r2SCAN+rVV10 predicts that a free-standing (100) film of 6 cation layers cut from antipolar orthorhombic (Pbca) Hf0.5Zr0.5O2 (indexed on a 10.0 × 5.2 × 5.1 Å cell, Hf and Zr in alternate planes, with 2 NH3 taken up on each face per 27 Å² cell) (remark: not checked against measurements) has an average nearest-neighbour bond length in cation plane 1 counted inwards from the surface (mean of upper and lower faces) of 2.147 Å, an average nearest-neighbour bond length in cation plane 2 counted inwards from the surface (mean of upper and lower faces) of 2.138 Å and an average nearest-neighbour bond length in cation plane 3 counted inwards from the surface (mean of upper and lower faces) of 2.143 Å.